{"formula": "HgBrF2", "sg": "P21/c", "case": "start: r²SCAN", "xc": "G0W0@r2SCAN", "minimum direct gap from r²SCAN-based G₀W₀ [eV]": 3.13, "r2SCAN-based G0W0 direct–fundamental gap difference [eV]": 0.44}
{"formula": "Li6Al3TaF20", "sg": "Cmm2", "xc": "G0W0@r2SCAN", "minimum direct gap from r²SCAN-based G₀W₀ [eV]": 7.37, "r2SCAN-based G0W0 direct–fundamental gap difference [eV]": 0.00}
{"formula": "ZnHfWO6", "sg": "Pbcn", "case": "start: r²SCAN", "xc": "G0W0@r2SCAN", "minimum direct gap from r²SCAN-based G₀W₀ [eV]": 5.30, "r2SCAN-based G0W0 direct–fundamental gap difference [eV]": 0.00}
{"formula": "As2TeS2", "sg": "Cmc21", "case": "start: r²SCAN", "xc": "G0W0@r2SCAN", "minimum direct gap from r²SCAN-based G₀W₀ [eV]": 1.85, "r2SCAN-based G0W0 direct–fundamental gap difference [eV]": 0.08}
{"formula": "nitratine (NaNO3)", "sg": "R-3c", "xc": "G0W0@r2SCAN", "minimum direct gap from r²SCAN-based G₀W₀ [eV]": 8.03, "r2SCAN-based G0W0 direct–fundamental gap difference [eV]": 0.31}
{"formula": "ZnGe2(NH3)2(CH3)2SeS3", "sg": "P1", "case": "start: r²SCAN", "xc": "G0W0@r2SCAN", "minimum direct gap from r²SCAN-based G₀W₀ [eV]": 4.93, "r2SCAN-based G0W0 direct–fundamental gap difference [eV]": 0.00}
{"formula": "CaB2O4", "sg": "P21", "case": "start: r²SCAN", "xc": "G0W0@r2SCAN", "minimum direct gap from r²SCAN-based G₀W₀ [eV]": 9.90, "r2SCAN-based G0W0 direct–fundamental gap difference [eV]": 0.06}
{"formula": "Na2Sn2Se3", "sg": "Cc", "case": "start: r²SCAN", "xc": "G0W0@r2SCAN", "minimum direct gap from r²SCAN-based G₀W₀ [eV]": 2.51, "r2SCAN-based G0W0 direct–fundamental gap difference [eV]": 0.15}
{"formula": "LiNO3", "sg": "P6122", "case": "start: r²SCAN", "xc": "G0W0@r2SCAN", "minimum direct gap from r²SCAN-based G₀W₀ [eV]": 8.98, "r2SCAN-based G0W0 direct–fundamental gap difference [eV]": 0.04}
{"formula": "BaS3O9", "sg": "P2/c", "xc": "G0W0@r2SCAN", "minimum direct gap from r²SCAN-based G₀W₀ [eV]": 7.17, "r2SCAN-based G0W0 direct–fundamental gap difference [eV]": 0.05}
{"formula": "Rb2K2TiSiF12", "sg": "R-3m", "xc": "G0W0@r2SCAN", "minimum direct gap from r²SCAN-based G₀W₀ [eV]": 9.99, "r2SCAN-based G0W0 direct–fundamental gap difference [eV]": 0.00}
{"formula": "Cd4Ta2O9", "sg": "P-3c1", "case": "start: r²SCAN", "xc": "G0W0@r2SCAN", "minimum direct gap from r²SCAN-based G₀W₀ [eV]": 4.17, "r2SCAN-based G0W0 direct–fundamental gap difference [eV]": 0.07}
{"formula": "CsTaS4", "sg": "P21", "xc": "G0W0@r2SCAN", "minimum direct gap from r²SCAN-based G₀W₀ [eV]": 2.17, "r2SCAN-based G0W0 direct–fundamental gap difference [eV]": 0.12}
{"formula": "NaLiTi2H2F12", "sg": "C2/c", "xc": "G0W0@r2SCAN", "minimum direct gap from r²SCAN-based G₀W₀ [eV]": 9.39, "r2SCAN-based G0W0 direct–fundamental gap difference [eV]": 0.00}
{"formula": "HoOBr", "sg": "P4/nmm", "case": "start: r²SCAN", "xc": "G0W0@r2SCAN", "remark": "4f levels left out", "minimum direct gap from r²SCAN-based G₀W₀ [eV]": 6.73, "r2SCAN-based G0W0 direct–fundamental gap difference [eV]": 0.00}
{"formula": "Li3Be2(PO4)F4", "sg": "I-4", "case": "start: r²SCAN", "xc": "G0W0@r2SCAN", "minimum direct gap from r²SCAN-based G₀W₀ [eV]": 11.18, "r2SCAN-based G0W0 direct–fundamental gap difference [eV]": 0.28}